Computed values

Within HSE06+D3(BJ), Te substituting for I (site 3 of 4) in HgI2Cl [P1] (1 in 16) is found to have a calculated max. energy gap near EF of 1.474 eV, a calculated HOMO-LUMO energy gap ΔEHL of 1.474 eV, a total spin magnetic moment of the cell of 1 Bohr magnetons and a highest spin moment of any atom of 0.426 Bohr magnetons.

Zn2SnSiN4 [I-4] was studied in HSE, where its calculated max. energy gap near EF equals 2.795 eV and its calculated HOMO-LUMO energy gap ΔEHL equals 2.795 eV.

An In-on-Al substitution in YAP (YAlO3) (25% In) was studied in HSE, where its calculated max. energy gap near EF equals 6.704 eV and its calculated HOMO-LUMO energy gap ΔEHL equals 6.704 eV.

Within HSE, neutral interstitial Ge in Ba9Ge4O [C2/m] (28-atom cell) is found to have a calculated max. energy gap near EF of 0.325 eV and a calculated HOMO-LUMO energy gap ΔEHL of 0.028 eV.